{"formula": "Br3Hg3N", "sg": "Pm, no. 6", "xc": "hybrid DFT (HSE06)", "crystal density [g/cm^3]": 7.293, "⟨dNN⟩ [Å]": 2.388, "a [Å]": 6.834, "b lattice parameter [Å]": 4.066, "cell length c [Å]": 7.013, "conventional unit cell angle β [°]": 91.56}